Simulation summary

r2SCAN meta-GGA predicts that monoclinic CsKGe₂F₆ (Pm, No. 6) has a highest Γ-point phonon frequency of the simulation cell of 566.3 cm^-1 and a mixing energy relative to KGeF₃ and CsGeF₃ in the P21/m structure of 13.60 meV per atom.
HSE06 hybrid DFT gives tetragonal CsRbGeF₄Br₂ (I4̄m2, No. 119) a highest Γ-point phonon frequency of the simulation cell of 582.6 cm^-1 and a mixing energy relative to Rb₂GeF₄Br₂ and Cs₂GeF₄Br₂ in the I4/mmm structure of 4.519 meV per atom.